Simulation summary

r2SCAN+rVV10 run on KAgHgCl4 (P21/m) finished: average volume per atom = 26.2 Å3/atom
r2SCAN+U run on Cr5O2(PO4)2 (P-1) finished: average volume per atom = 12.2 Å3/atom